{"compound": "MoSi2", "space_group": "P6222", "system": "C40, [-12-10](0001) shear, all other σ_ij = 0", "method": "r2SCAN", "remark": "treated as a metal, though r2SCAN gives it a small gap", "distance between the Mo-Si neighbours that the load stretches most (at 0% shear strain) [Å]": 2.567, "distance between the Mo-Si neighbours that the load stretches most (at 1.4% shear strain) [Å]": 2.578, "distance between the Mo-Si neighbours that the load stretches most (at 3.5% shear strain) [Å]": 2.596, "distance between the Mo-Si neighbours that the load stretches most (at 7% shear strain) [Å]": 2.630, "distance between the Mo-Si neighbours that the load stretches most (at 10.5% shear strain) [Å]": 2.668, "distance between the Mo-Si neighbours that the load stretches most (at 14% shear strain) [Å]": 2.711}